SnPt₂Ba in Pmmn, orthorhombic / r²SCAN / mass per unit volume: 10.33 g/cm3 / E_coh: 4.99 eV/atom / N(EF): 0.413 per eV per atom
Hf₃Sc₄O₁₂ in P1̄, triclinic / r²SCAN / bulk elastic modulus: 196 GPa
GaNiPt₂ in P4/mmm, tetragonal / r²SCAN / site magnetic moment (max.): 0.72 Bohr magnetons / μ_0M_s: 0.19 T / spin polarization ratio at the Fermi energy (absolute value): 52 % / energetic preference for ferromagnetism over the lowest-lying alternative ordering: 10 meV per magnetic atom
CaCu5-type Ni₅Th(202̄1) slab / r²SCAN / surface formation energy: 2.12 J/m²
RaTe(101̄0) slab in P6₃/mmc, hexagonal / band alignment in G0W0 (on r²SCAN's bands) (remark: about 1.7 eV less on a face of like energy) / G0W0 ionization potential: 6.35 eV / one-shot GW electron affinity at the most stable facet: 2.94 eV
W₃In₂Li₂TeO₁₆ in P2, monoclinic, neutral Vac_O / r²SCAN / change in net magnetic moment per vacancy: 0.00 Bohr magnetons
RuTb₁₈Pb₈I₁₈ in P3̄m1, trigonal / r²SCAN+rVV10 / mass per unit volume: 7.29 g/cm3 / decomposition energy ΔEd (compound minus competing phases): 18 meV atom⁻¹ / N(EF): 0.21 per eV per atom
ZnMgPN₃ in Cc, monoclinic / HSE06 / cell volume per atom: 10.6 A^3/atom